LDA gives bismuth bromide (BiBr3) (No. 148) a formation energy per atom of -1.11 eV/atom. As measured, BiBr3 (P21/c) has a formation enthalpy of -276.1 kJ/mol (298 K).
r2SCAN predicts that Bi at the Sb position (Bi_{Sb}) (4-fold site) in Cu4PdSb3Sr2 (No. 21) (1 out of 9) has a density of states within about 0.4 eV of the Fermi energy of 0.275 states/eV per atom.